DFT results

At the r2SCAN+rVV10 level, RbLi3Se2 (space group C2/m) shows a ΔH_f of -1.36 eV atom⁻¹.

According to r2SCANh, chalcopyrite CuBSe2 has a ΔH_f of -0.23 eV atom⁻¹.